DFT results

Task: estimate the HSE result for interstitial C next to interstitial C in c-Si (charge -1, spin 1/2, about Cs symmetry, nucleus: Si with 4 Si at 2.31 to 2.36 Å, 3.35 Å from the atom with the most spin, mean of 2 alike) (remark: the isotropic part lacks core polarization).
Answer: isotropic ²⁹Si hyperfine parameter A_iso -52.3 MHz and anisotropic ²⁹Si hyperfine constant b (A∥ = a + 2b) -4.30 MHz